Simulation summary

FeB-type TiSi(001) surface (12.3 Å film) was studied in DFT (PBEsol), where its mean density of states in a window of roughly ±0.2 eV centred on EF equals 0.755 states/eV per atom.
Within DFT (r2SCAN), a neutral missing Hf atom in ferroelectric orthorhombic HfO2 (24-atom cell) is found to have an average outward relaxation of the first-neighbor shell around the defect of 0.213 angstrom and a maximum displacement of a host atom from its unrelaxed position of 0.781 angstrom.
Within DFT (PBEsol), a neutral H interstitial in TiRu2NbO8 (space group Cmmm) (24-atom cell, from the pure elements) (remark: doubtful) is found to have a defect formation enthalpy ΔHf of -0.34 eV.
the Au-Bi compound AuBi2 (space group Fm-3m, #225) was studied in DFT (PBE), where its a equals 7.081 angstrom, its calculated density equals 11.51 g/cm³, its average nearest-neighbor distance equals 3.066 angstrom and its separation of the closest pair of atoms equals 3.066 angstrom.
Within hybrid DFT (HSE06), an ultrathin sheet of MoAsF (space group R3m, #160) (1 layer) is found to have a computed smallest direct gap of 2.220 eV.
Within DFT (PBEsol), Zr2Ir (space group I4/mcm) is found to have a mean density of states in a window of roughly ±0.4 eV centred on EF of 1.127 states/eV per atom.
A neutral Cs vacancy in Cs4LiFeBr8 (space group P4/mmm) (28-atom cell, from the pure elements) was studied in MACE-MPA-0 (machine-learned potential), where its defect formation enthalpy ΔHf equals 4.11 eV.
The (001) surface of Cs2O (space group Pnnm) (8.4 Å film) was studied in HSEsol, where its electron affinity equals 0.91 eV. Experiment gives Cs2O (R-3m) an electron affinity of 0.6 eV (n-type).
Within DFT (PBEsol), antifluorite K2PtCl6(110) surface (space group Fm-3m, #225) (13.7 Å film) is found to have an electron affinity of 5.17 eV.
Within DFT (PBE), neutral Pt on the Bi site in Hf-Pt-Bi compound HfPtBi (space group I4mm, #107) (27-atom cell, from the pure elements) is found to have a defect formation enthalpy ΔHf of -0.90 eV.
Within DFT (PBEsol), ordered In0.5Ga0.5As(100) surface (space group Pmn21, #31) (8.3 Å film) is found to have a VBM depth below vacuum of 5.15 eV.
Within DFT (PBE), Ga substituting for Sn in SnSi2Ge3 (space group P3m1) (1 in 4) is found to have a ΔE_sub of -0.38 eV.
Within DFT (PBE), NaLiPNbS6 (space group R3, #146) is found to have a cell volume per atom of 24.4 Å^3/atom.
Within PBE+D3(BJ), an ultrathin sheet of HfSn2SSe5 (space group Cm, #8) (1 layer) is found to have an average nearest-neighbor distance of 2.663 angstrom, a vertical distance between the top and bottom atoms of 3.239 angstrom, an a of 3.765 angstrom and a cell parameter along the b axis of 19.67 angstrom.
Within PBE+D3(BJ), the niobium tungsten sulfide NbWS4 (space group Cm, #8) is found to have a formation energy from the elements of -1.07 eV atom⁻¹.
Within DFT (PBE), a neutral missing Al atom (site 1 of 3) in ordered Ba0.5Sr0.5Al4 (space group C2/m, #12) (30-atom cell, from the pure elements) is found to have a defect formation enthalpy ΔHf of 1.30 eV.
Within DFT (PBEsol), Si2GeC(010) surface (space group Cm, #8) (6.9 Å film) (remark: doubtful: the gap is so narrow that the bands may be crossed or inverted) is found to have a computed band gap of 0.06 eV.
SnO (space group Pmn21) was studied in PBE+D3(BJ), where its a equals 3.358 angstrom, its cell parameter along the b axis equals 5.731 angstrom, its unit-cell parameter c equals 3.872 angstrom, its calculated density equals 6.002 g/cm³, its average nearest-neighbor distance equals 2.153 angstrom and its average interlayer spacing equals 5.731 angstrom. Experimentally, SnO (cubic or tetragonal) has a density of 6.446 g/cm³.
Within DFT (PBE), AlB2-type VB2(11-20) surface (space group P6/mmm, #191) (9.0 Å film) is found to have a work function Φ of 5.19 eV. Experiment gives VB2 (P6/mmm) a work function of 3.88 eV (probably effective work function, type uncertain, thermionic emission).
Within DFT (PBEsol), the (010) facet of Zn-Al compound Zn2Al3 (space group Immm, #71) (7.1 Å film) is found to have a γ_surf of 1.05 J m⁻².
Within DFT (PBEsol), a neutral Ga interstitial in Ga4SeS3 (space group Pm) (32-atom cell) (remark: doubtful: the moment doesn't fit the electron count, so bands are partly filled on this k-mesh) is found to have a total spin moment ms of the cell of 0.895 Bohr magnetons and a highest spin moment of any atom of 0.149 Bohr magnetons.
Within PET-OMAD-S (machine-learned potential), a neutral missing Ti atom in Zr-Ti compound ZrTi2 (space group P6/mmm, #191) (36-atom cell, Zr-rich) is found to have a defect formation enthalpy ΔHf of 1.64 eV.
Within DFT (PBE), a Ga-on-Si substitution in SiC (space group R-3m, #166) (7.14% Ga) is found to have an a of 3.102 angstrom, a unit-cell parameter c of 16.13 angstrom, a ⟨dNN⟩ (dopant site, 3-fold coordination) of 2.039 angstrom and a relative variation of the volume per atom of 0.957 %.
Within DFT (LDA), a neutral Cu interstitial in ordered Ge0.3Si0.7 (space group Cm, #8) (30-atom cell) is found to have a maximum displacement of a host atom from its unrelaxed position of 0.074 angstrom.